a (001)-oriented orthorhombic Ti2NbGe6 surface [#21] (thickness t = 20.2 Å) was studied in vdW-DF2, where its electronic DOS in a window of about ±0.2 eV centered on the Fermi energy equals 0.575 states/eV per atom.

Within hybrid DFT (HSE06), cubic Ir3Rh [#221] is found to have an electronic DOS in a window of about ±0.2 eV centered on the Fermi energy of 0.820 states/eV per atom.